K2Mn3SnAs4 (space group #8) by r²SCAN+rVV10 -> theoretical density 4.47 g/cm^3, energy relative to the most stable decomposition products 31 meV per atom, atomization energy per atom 3.32 eV atom⁻¹
metaarsenic acid (space group #102) by r²SCAN+rVV10 -> theoretical density 5.09 g/cm^3, energy relative to the most stable decomposition products 87 meV per atom, atomization energy per atom 3.92 eV atom⁻¹
(C2N2SCl2)(Cl2) (space group P-1) by r²SCAN+D4 -> theoretical density 1.91 g/cm^3, energy relative to the most stable decomposition products 194 meV per atom
magnesium nickel hydride (space group #198) by r²SCAN+rVV10 -> theoretical density 2.79 g/cm^3, atomization energy per atom 2.83 eV atom⁻¹ [experiment: Mg2NiH4 (C2/c): density = 2.685 g/cm³]
CaCuGe2O6 (space group C2/c) by r²SCAN -> theoretical density 4.80 g/cm^3, energy relative to the most stable decomposition products 48 meV per atom, atomization energy per atom 5.01 eV atom⁻¹
KTiNi5As2 (space group #123) by r²SCAN -> theoretical density 6.19 g/cm^3, atomization energy per atom 4.31 eV atom⁻¹, DOS at EF 0.299 per eV per atom
Mn2O(PO4) (space group #15) by r²SCAN+U+rVV10 -> theoretical density 4.01 g/cm^3, energy relative to the most stable decomposition products 26 meV per atom
LaBiOSe2 (space group #11) by r²SCAN+D4 -> theoretical density 6.91 g/cm^3
MnFeF5 (space group C2) by r²SCAN+U -> theoretical density 3.94 g/cm^3, energy relative to the most stable decomposition products 31 meV per atom
quaternary Heusler CrFeCoGa (space group #216) by r²SCAN -> theoretical density 8.16 g/cm^3, energy relative to the most stable decomposition products 180 meV per atom, atomization energy per atom 3.92 eV atom⁻¹, DOS at EF 0.33 per eV per atom
K2PtCl6-type rubidium hexachlorotitanate by r²SCAN+rVV10 -> theoretical density 3.00 g/cm^3, energy relative to the most stable decomposition products -130 meV per atom, atomization energy per atom 3.80 eV atom⁻¹ [experiment: density = 2.92 g/cm³ (298 K)]
4H-barium manganite by r²SCAN+U -> theoretical density 6.26 g/cm^3, energy relative to the most stable decomposition products 11 meV per atom [experiment: BaMnO3 (β, hexagonal, P63/mmc): density = 6.11 g/cm³ (X-ray density)]
Pd3Ga (space group #62), non-spin-polarized by GGA-PBE -> theoretical density 10.62 g/cm^3, atomization energy per atom 3.92 eV atom⁻¹, DOS at EF 0.53 per eV per atom
ScTi8Cl18 (space group P1) by r²SCAN+U+rVV10 -> theoretical density 2.86 g/cm^3, energy relative to the most stable decomposition products 18 meV per atom
CaCo2Ga3 (space group #63) by r²SCAN -> theoretical density 6.20 g/cm^3, energy relative to the most stable decomposition products 25 meV per atom, atomization energy per atom 3.68 eV atom⁻¹, DOS at EF 0.52 per eV per atom
LuYN2 (space group #123) by r²SCAN+rVV10 -> theoretical density 8.73 g/cm^3, energy relative to the most stable decomposition products 18 meV per atom, atomization energy per atom 6.71 eV atom⁻¹
V2NiB2 (space group P4/mbm) by r²SCAN -> theoretical density 6.53 g/cm^3, energy relative to the most stable decomposition products 87 meV per atom, atomization energy per atom 5.93 eV atom⁻¹, DOS at EF 0.71 per eV per atom
CuAl2Si4O12 (space group #5) by r²SCAN -> theoretical density 1.71 g/cm^3, energy relative to the most stable decomposition products 119 meV per atom, atomization energy per atom 6.10 eV atom⁻¹
Ta3Co2B3 (space group Cmcm) by GGA-PBE -> theoretical density 12.97 g/cm^3, energy relative to the most stable decomposition products 21 meV per atom, atomization energy per atom 7.30 eV atom⁻¹, DOS at EF 0.71 per eV per atom
LiFe2As2 (space group #99) by r²SCAN -> theoretical density 4.77 g/cm^3, energy relative to the most stable decomposition products 78 meV per atom, atomization energy per atom 3.59 eV atom⁻¹, DOS at EF 0.38 per eV per atom
ErRhGeH (space group #62) by r²SCAN -> theoretical density 10.00 g/cm^3, DOS at EF 0.313 per eV per atom
potassium tetrafluorocuprate(II) (space group #64) by r²SCAN+rVV10 -> theoretical density 3.42 g/cm^3, energy relative to the most stable decomposition products -4 meV per atom, atomization energy per atom 3.95 eV atom⁻¹ [experiment: K2CuF4 (tetragonal): density = 3.31 g/cm³ (298 K, X-ray density)]
Cs2Ge5 (space group #194) by r²SCAN -> theoretical density 3.85 g/cm^3, atomization energy per atom 3.09 eV atom⁻¹
Mn2BiSb (space group #194) by r²SCAN -> theoretical density 7.77 g/cm^3, atomization energy per atom 2.91 eV atom⁻¹, DOS at EF 0.282 per eV per atom